With r2SCAN+rVV10, we obtain for Cu2BeSiTe4 (I-42m) an isochoric specific heat at 298 K of 0.272 J/(g K).
With r2SCAN meta-GGA, we obtain for Rb$_{4}$CuSi$_{2}$O$_{7}$ (No. 2) an isochoric specific heat at 298 K of 0.468 J/(g K).
Calculations on SrCrO4 (I41/a) with r2SCAN meta-GGA yield an isochoric specific heat at 298 K of 0.543 J/(g K).
Calculations on half-Heusler VCoSn with r2SCAN meta-GGA yield an isochoric specific heat at 298 K of 0.299 J/(g K).
Calculations on Au2O3 (Fdd2) with r2SCAN meta-GGA yield an isochoric specific heat at 298 K of 0.214 J/(g K).
With r2SCAN meta-GGA, we obtain for defect chalcopyrite HgAl$_{2}$S$_{4}$ an isochoric specific heat at 298 K of 0.394 J/(g K).
Calculations on Ag$_{2}$BeSnS$_{4}$ (No. 82) with r2SCAN meta-GGA yield an isochoric specific heat at 298 K of 0.374 J/(g K).
Calculations on tetragonal DyPS₄ (I4₁/acd, No. 142) with r2SCAN meta-GGA yield an isochoric specific heat at 298 K of 0.399 J/(g K).
With r2SCAN+rVV10, we obtain for BaMgMnTe$_{3}$ (No. 63) an isochoric specific heat at 298 K of 0.242 J/(g K).
With r2SCAN meta-GGA, we obtain for K$_{3}$Nb$_{3}$O$_{6}$(BO$_{3}$)$_{2}$ (No. 157) an isochoric specific heat at 298 K of 0.595 J/(g K).
With r2SCAN meta-GGA, we obtain for RbAlF$_{4}$ (rubidium tetrafluoroaluminate) (No. 59) an isochoric specific heat at 298 K of 0.643 J/(g K).
With r2SCAN+rVV10, we obtain for Cs$_{3}$NbSe$_{4}$ (No. 62) an isochoric specific heat at 298 K of 0.238 J/(g K).
Calculations on SrMgV(PO$_{4}$)$_{2}$ (No. 2) with r2SCAN+U yield an isochoric specific heat at 298 K of 0.616 J/(g K).
With r2SCAN meta-GGA, we obtain for LaVO4 (P4/nbm) an isochoric specific heat at 298 K of 0.446 J/(g K).
With r2SCAN+rVV10, we obtain for Ag$_{2}$ZnSiTe$_{4}$ (No. 82) an isochoric specific heat at 298 K of 0.232 J/(g K).
With r2SCAN meta-GGA, we obtain for ZnGaON (No. 26) an isochoric specific heat at 298 K of 0.456 J/(g K).
With r2SCAN+rVV10, we obtain for MgCdTe$_{2}$ (No. 122) an isochoric specific heat at 298 K of 0.244 J/(g K).
Calculations on LiUO$_{2}$(PO$_{4}$)·4H$_{2}$O (No. 85) with r2SCAN+rVV10 yield an isochoric specific heat at 298 K of 0.651 J/(g K).
Calculations on Bi$_{2}$In$_{4}$S$_{9}$ (No. 11) with r2SCAN+rVV10 yield an isochoric specific heat at 298 K of 0.297 J/(g K).
Calculations on C12H24Cl2CuMn2N4O8 (P-1) with r2SCAN+rVV10 yield an isochoric specific heat at 298 K of 0.896 J/(g K).
Calculations on GdV(PO$_{4}$)$_{2}$ (No. 5) with r2SCAN+U yield an isochoric specific heat at 298 K of 0.492 J/(g K).
Calculations on Cd$_{2}$ZnSe$_{2}$S (No. 36) with r2SCAN+rVV10 yield an isochoric specific heat at 298 K of 0.294 J/(g K).
Calculations on ZnCr$_{2}$F$_{12}$ (No. 2) with r2SCAN+U+rVV10 yield an isochoric specific heat at 298 K of 0.746 J/(g K).
With r2SCAN meta-GGA, we obtain for CaCrO4 (I41/a) an isochoric specific heat at 298 K of 0.700 J/(g K).